Computed values

According to rev-vdW-DF2, WOCl₄* + H* → WOCl₃* + HCl* on Si-terminated tetragonal WSi₂(112) (remark: the saddle is only one stage's, and another may be higher; a lower path, on which other bonds change too, may exist; the barrier may be far too high, as the path may not begin at the reactant's lowest pose; DFT didn't follow the whole path) has a transition-state W–Cl bond length for the bond being broken of 3.00 Å, a Cl···H distance in the TS geometry (bond making) of 1.34 Å, a rigid-slab imaginary frequency at the first-order saddle point, given as a positive number of 39 cm⁻¹, a net Bader charge of the adsorbate at the transition state of -0.93 e and a zero-point energy correction to the forward activation energy of -0.03 eV.